[DFT-r2SCAN] TaNb3C4 in Cmmm, dilute Mg solute: heat of solution of Mg = 0.19 eV, heat of solution of Mg at saturation = 0.19 eV, change of volume by one atom of Mg = -0.2 Å³
[DFT-r2SCAN] CoIr2 in Immm, No. 71, isolated Mg solute atom: heat of solution of Mg = -0.45 eV, heat of solution of Mg at saturation = 0.79 eV, change of volume by one atom of Mg = 1.3 Å³
[DFT-r2SCAN] MnGe2 in I4/mcm, No. 140, isolated Mg solute atom: heat of solution of Mg = -0.12 eV, heat of solution of Mg at saturation = 0.48 eV, change of volume by one atom of Mg = 7.8 Å³
[DFT-r2SCAN] PtSi2 in Pnnm, No. 58, isolated Mg solute atom: heat of solution of Mg = 0.29 eV, heat of solution of Mg at saturation = 1.40 eV, change of volume by one atom of Mg = 4.1 Å³
[DFT-r2SCAN] WRu3 in P63/mmc, No. 194, isolated Mg solute atom: heat of solution of Mg = 0.76 eV, heat of solution of Mg at saturation = 1.33 eV, change of volume by one atom of Mg = 2.8 Å³
[DFT-r2SCAN] TiTa3C4 in Pm-3m, No. 221, isolated Mg solute atom: heat of solution of Mg = 0.22 eV, heat of solution of Mg at saturation = 0.22 eV, change of volume by one atom of Mg = 1.3 Å³